Simulation summary

According to r²SCAN0, ordered ZnS0.5Se0.5 [P-4m2] (pressurized to 4.5 GPa) has a calculated smallest direct gap of 3.938 eV.
According to HLE16, Ba2LaAuO6 [Fm-3m] has a calculated smallest direct gap of 1.499 eV.